Formula & Space group & Case & Functional & Remark & Result \\
\hline
Ba$_2$ZrGeO$_6$ & P4/mmm & - & DFT-LDA & - & theoretical smallest direct gap 3.307 eV \\
TbRu2CP & Cmcm, #63 & - & r²SCAN & - & net magnetic moment 1.2 μB/atom \\
MnFe$_6$Ni & Pmm2 & - & BEEF-vdW & - & net magnetic moment 2.3 μB/atom \\
CS2 & P42/mnm & - & r²SCAN+D3(BJ) & doubtful & mean electron effective mass 1.51 m_e \\
RhCu$_6$ & R$\bar{3}$m & - & DFT-LDA & - & formation energy 0.0 eV/atom \\
Pb$_5$CdS$_3$Te$_3$ & P3m1 & - & SevenNet-l3i5 (machine-learned potential) & - & lowest optical phonon at the zone centre (negative if imaginary) -40.40 cm⁻¹ \\
SiBiSe$_3$ & R$\bar{3}$ & - & PET-OMAD-S+D3(BJ) (machine-learned potential) & - & elastic constant C44 20.73 GPa; Poisson's ratio (Hill average) 0.295 \\
MoRuIrO$_6$ & P3m1 & - & PBEsol+DMFT & - & largest lasting moment of a d shell in the paramagnet 1.807 μB; largest instantaneous moment of a d shell 2.155 μB \\
TiMnAg$_6$ & P4/mmm & - & r²SCAN & - & net magnetic moment 0.8 μB/atom \\
YAgSi & P-62m & on the lattice of LuAgSi & GGA-PBEsol & - & theoretical band gap 0.0 eV \\
silver indium selenide (AgInSe$_2$) & R$\bar{3}$m & -1% uniaxial strain along [11-20] & r²SCAN & doubtful: the cell may not be fully relaxed & mean distance to the nearest neighbour 2.797 Å; shortest distance from In to its first shell of neighbours 2.776 Å; longest distance from In to its first shell of neighbours 2.794 Å \\
Mg$_6$S$_3$Se$_2$Te & R3m & - & MACE-MPA-0 (machine-learned potential) & - & bulk modulus 49 GPa \\
Cd$_6$Zn$_4$Se$_2$TeS$_7$ & Pm & - & B3LYP & - & theoretical smallest direct gap 1.403 eV \\
CsBrCl$_6$ & C2/m & - & r²SCAN & - & hole mass (harmonic mean over directions) 1.185 m_e \\
chalcopyrite CuBSe$_2$ & I$\bar{4}$2d & - & SOGGA11-X & - & onset of strong absorption (10 per μm) 5.243 eV; reflectance at 589 nm 19.55 %; refractive index at 589 nm 2.586; extinction coefficient at 589 nm 0.000; refractive index at 193 nm 3.388; extinction coefficient at 193 nm 1.566 \\
Mo$_2$Sb$_3$ & R$\bar{3}$c & - & PET-OMat-S (machine-learned potential) & - & formation energy 0.2 eV/atom \\